Computed values

At the rev-vdW-DF2 level, CCHCHCHCCCH$_2$CO on Rh(211) shows a d(C_ads–Rh_surf), shortest of 1.96 Å, a d(O_ads–Rh_surf), shortest of 2.16 Å, a maximum C–C bond distance in the adsorbate of 1.54 Å and a C–O bond length in the adsorbate of 1.28 Å.